Computed values

Compound, Space group, Case, Method, Remark, Result
SnO₂ with an amorphous structure, -, "reaction Sn-O + NH3 → Sn-NH2 + H-O of one molecule with one Sn-O bond, for one 2.06 Å Sn–O linkage taken as typical, its attacked Sn starting with 5 bonds to O and its outgoing O with 3 to Sn at 119° and 131° to the linkage, once the molecule has reacted", r2SCAN+rVV10, a learned potential made the glass; other bonds change too, Sn···O separation of the attacked centre and the leaving atom 3.01 Å; distance between the attacked Sn and the N of the molecule 2.27 Å; distance between the N of the molecule and the transferred H 2.23 Å; interatomic distance between the departing O and the migrating H 1.03 Å
gaseous TaH2Cl2, -, name: dichlorodihydridotantalum, binary-encounter-Bethe (BEB) theory on G0W0 levels//ωB97X-D3(BJ), not checked against measurements, 50 eV total electron ionisation (EI) cross-section 12.3 Å²; 70 eV total electron ionisation (EI) cross-section 12.6 Å²; 100 eV total electron ionisation (EI) cross-section 12.0 Å²; 200 eV total electron ionisation (EI) cross-section 9.24 Å²; 500 eV total electron ionisation (EI) cross-section 5.29 Å²; 1000 eV total electron ionisation (EI) cross-section 3.18 Å²
BiSbTe3, P2/m, "Gd on Bi's site, an ordered alloy, in the growth that favours it most, with chemical potentials relative to the elements of -3.86 eV for Gd and -0.34 eV for Bi", r2SCAN+rVV10 with HSE06 band edges, an unsure finite-size correction; the guest's 4f shell is frozen; not checked against measurements, formation energy at the VBM for charge state 0 0.23 eV; formation energy (EF = Eg/2) 0.23 eV
a-InGaZnO (In:Ga:Zn = 1:2:1), -, "O atom (bonded to 3 In and 1 Zn; 3.31 Å from the defect) at an O vacancy holding one H (charge +1; as H on metal; the missing O was bonded to 1 In and 2 Zn; nearest metals Zn at 1.9 Å, In at 1.9 Å, Zn at 1.9 Å, Ga at 3.5 Å and Ga at 3.7 Å)", DFT (r2SCAN), "not checked against measurements; a learned potential made the glass; includes a lasting rearrangement of the glass; without the cell's charged background, about 0.2 eV higher per unit of positive charge; with the core hole its sign may differ", initial-state O 1s core-level shift (CLS) from the mean O binding energy in the defect-free film -0.02 eV; initial-state chemical shift of the O 1s XPS binding energy from the same atom's defect-free value -0.31 eV
(110) surface of silicon with every outermost atom terminated by a single hydrogen atom, -, "etch step (*Si)Si(OH)3 + H2O2(g) → *Si(OH) + Si(OH)4(g) (H2O2 breaking the last Si-Si back bond; once the site has reacted with 2 H2O), 1.25 nm² surface cell", HSE06-D3(BJ)//r2SCAN+rVV10, not checked against measurements, adsorption energy E_ads before reaction (negative = exothermic) -0.51 eV
gas-phase dissociative electron attachment e⁻ + MnMe(CO)3 → Mn(CO)3 + CH3⁻, -, -, CCSD(T)//ωB97X-D3(BJ), not checked against measurements; some of this molecule's thresholds have a large triples correction; a ground state's spin is unsure; spin-contaminated, thermodynamic threshold energy at 0 K 2.48 eV
rearranged form of amorphous HfO2 with F, -, "recoil ejection of HfF4 from the surface, kick along the outward normal to the group HfF4 as a whole with ligands that it shared with its neighbours, which has 2 Hf-O and 3 F-Hf bonds to the surface and whose Hf lies 1.90 Å below the highest atom, 1.19 nm² cell at 0 K", HSE06 on r2SCAN geometries, not checked against measurements; a learned potential made the glass, rigid separation energy of neutral HfF₄ from the surface (no atoms relaxed) 12.74 eV
a-InGaZnO (In:Ga:Zn = 2:1:3), -, "O atom (of a hydroxyl; neighbours Zn at 2.01 Å (which has 4 O), In at 2.24 Å (4 O); H at 0.977 Å; 0.98 Å from the defect) at interstitial H (charge -1; as a hydroxyl; nearest metals Zn at 2.5 Å, In at 2.7 Å, Zn at 2.7 Å, Zn at 2.8 Å and In at 3.1 Å)", DFT (r2SCAN), "not checked against measurements; a learned potential made the glass; metals trap two of the electrons, and in HSE06 such forms are almost never as stable as charge +1; includes a lasting rearrangement of the glass; without the cell's charged background, about 0.2 eV higher per unit of positive charge; with the core hole its sign may differ", initial-state O 1s core-level shift (CLS) from the mean O binding energy in the defect-free film 0.22 eV; initial-state chemical shift of the O 1s XPS binding energy from the same atom's defect-free value 0.26 eV